Calculated properties

With DFT-HSE06, we obtain for interstitial H near the a-ZrO$_2$/a-SiO$_2$ interface (4.6 Å into the amorphous ZrO2 from interface 1, bonded to 1 O at charge +1, bonded to 3 Zr at charge -1) (remark: one site in one model; one charge is only metastable; the glass itself may hold the carrier; the H stays a proton, with its electrons on the stack's own atoms; this method missed its lab check; includes rebonding) a vertical charge transition level above the VBM of amorphous ZrO$_2$ (charge 0 → +1) of 3.65 eV, a lattice relaxation energy following the vertical 0 → +1 transition of 1.67 eV and a mass-weighted atomic displacement on charge capture or emission, ΔQ (+1/0) of 7.2 amu^½ Å.